First-principles data

Crystal	System	Method	Remark	(+1/−1) level's depth below the conduction band minimum [eV]
Cl_O defect in melt-quenched amorphous InGaZnO4 (quench rate: 270 K/ps)	first coordination shell of the O site before defect formation: Ga 1.87 Å, Zn 2.03 Å, Zn 2.05 Å, In 2.26 Å	DD-PBE0	a learned potential made the glass; not checked against measurements; one site in one model; includes a lasting rearrangement of the glass	0.11